DFT results

Formula, Symmetry, Method, Result
PdNiSn2, Pmc21, PBEsol, density of states within about 0.2 eV of the Fermi level 0.273 states/eV per atom
TiRuIr2O8, Cmm2, SevenNet-0 (machine-learned potential), volume 10.9 Å³/atom